At the HISS level, the (110) surface of Ge2C [I41/amd] (14.7 Å film) shows a density of states within about 0.2 eV of the Fermi energy of 0.135 states/eV per atom.

According to r²SCAN+SOC, the (010) surface plane of VAu [P2$_{1}$/m] (5.5 Å film) has a density of states within about 0.2 eV of the Fermi energy of 0.786 states/eV per atom.

At the vdW-DF2 level, the (100) surface plane of Nb$_{2}$PdSi$_{2}$ [P4/mbm] (12.8 Å film) shows a density of states within about 0.2 eV of the Fermi energy of 0.760 states/eV per atom.

At the LDA level, the (0001) surface plane of Sc$_{4}$Rh$_{2}$Ga [R$\bar{3}$m] (7.3 Å film) shows a density of states within about 0.2 eV of the Fermi energy of 0.602 states/eV per atom.

According to BEEF-vdW, the (11-20) surface of LaPt4CuGa2 [R-3m] (4.2 Å film) (remark: doubtful) has a density of states within about 0.2 eV of the Fermi energy of 0.502 states/eV per atom.

According to v2-sregTM, a (001) film of LaAu (about 9 Å thick, with Ag for the outermost Au) has a density of states within about 0.2 eV of the Fermi energy of 1.113 states/eV per atom.

According to rev-vdW-DF2, the (100) surface plane of HfPtPd$_{2}$ [I4/mmm] (4.0 Å film) has a density of states within about 0.2 eV of the Fermi energy of 0.455 states/eV per atom.

According to r2SCAN, the (110) surface plane of ScRuNiZn [F$\bar{4}$3m] (6.4 Å film) has a density of states within about 0.2 eV of the Fermi energy of 0.835 states/eV per atom.